r2SCAN+rVV10 predicts that one N2 molecule in a-As2Se3 (at the saddle point of the hop through one cell's limiting aperture, centered 2.19 Å from the closest atom of the undeformed glass, nearest contact N–As 2.99 Å) (remark: a learned potential made the glass; what the saddle joins is unconfirmed; the barrier is only a lower bound for its path) has a net Bader charge on the molecule of -0.09 e, an internuclear distance of the molecule's bond of 1.115 Å, a max. glass-atom displacement of 1.55 Å and a ΔE_strain of the amorphous host of 0.86 eV.

r2SCAN+rVV10 gives one H2O molecule in borosilicate glass with four B to 15 Si (modelled as Si30B8O72) (at one cell's lowest site, centred 2.06 Å from the nearest atom of the undisturbed glass, closest contact O to B 1.70 Å, at rest) (remark: the glass is a bond-switching model) a net Bader charge on the molecule of 0.02 e, a longest molecular bond length of 0.981 Å, a max. glass-atom displacement of 0.31 Å and a ΔE_strain of the amorphous host of 0.92 eV.

r2SCAN+rVV10 gives one N2 molecule in a-La2Si2O7 (at rest in the deepest energy well of a single cell, centered 2.74 Å from the closest atom of the undisturbed matrix, with a closest contact of 2.70 Å between N and O) (remark: a learned potential made the glass) a net Bader charge on the molecule of -0.06 e, an internuclear distance of the molecule's bond of 1.114 Å, a max. glass-atom displacement of 0.37 Å and a ΔE_strain of the amorphous host of 0.07 eV.

r2SCAN+rVV10 predicts that one triplet O2 molecule in a-TiSi2O6 (at rest in the deepest energy well of a single cell, centered 3.2 Å from the closest atom of the undisturbed matrix, with a closest contact of 2.95 Å between O and Ti) (remark: a learned potential made the glass; bonds of the glass change; the search can miss sites where the gas takes an electron or reacts) has a net Bader charge on the molecule of -0.02 e, an on-molecule spin as a fraction of the free-molecule spin (S/S_free) of 0.99, an internuclear distance of the molecule's bond of 1.224 Å, a max. glass-atom displacement of 0.71 Å and a ΔE_strain of the amorphous host of 0.02 eV.

r2SCAN+rVV10 predicts that one triplet O2 molecule in a-Y2O3 (at rest in the deepest energy well of a single cell, centered 1.03 Å from the closest atom of the undisturbed matrix, with a closest contact of 2.47 Å between O and Y) (remark: a learned potential made the glass; bonds of the glass change; the search can miss sites where the gas takes an electron or reacts; the gas is partly an ion, which semilocal DFT favours; some of the gas's spin passes to the glass; another electronic state may be lower) has a net Bader charge on the molecule of -0.49 e, an on-molecule spin as a fraction of the free-molecule spin (S/S_free) of 0.74, an internuclear distance of the molecule's bond of 1.274 Å, a max. glass-atom displacement of 1.83 Å and a ΔE_strain of the amorphous host of 0.26 eV.

r2SCAN+rVV10 gives one H2O molecule in a-GeSe2 (at one cell's bottleneck, in a ring of 10 Ge and 10 Se atoms, centred 2.46 Å from the nearest atom of the undisturbed glass, closest contact H to Se 2.33 Å, at the transition state) (remark: a learned potential made the glass; one of the path's saddles is unconfirmed, so the barrier may be too low) a net Bader charge on the molecule of -0.06 e, a longest molecular bond length of 0.975 Å, a max. glass-atom displacement of 0.50 Å and a ΔE_strain of the amorphous host of 0.24 eV.

r2SCAN+rVV10 predicts that one H2 molecule in amorphous Y2Si2O7 (at one cell's lowest site, centred 2.52 Å from the nearest atom of the undisturbed glass, closest contact H to O 2.38 Å, at rest) (remark: a learned potential made the glass) has a net Bader charge on the molecule of 0.00 e, an internuclear distance of the molecule's bond of 0.751 Å, a max. glass-atom displacement of 0.10 Å and a ΔE_strain of the amorphous host of 0.03 eV.

r2SCAN+rVV10 gives one H2 molecule in a-LaAlO3 (at rest in the deepest energy well of a single cell, centered 2.38 Å from the closest atom of the undisturbed matrix, with a closest contact of 2.18 Å between H and O) (remark: a learned potential made the glass; a lower site may be missing) a net Bader charge on the molecule of -0.02 e, an internuclear distance of the molecule's bond of 0.762 Å, a max. glass-atom displacement of 0.16 Å and a ΔE_strain of the amorphous host of 0.06 eV.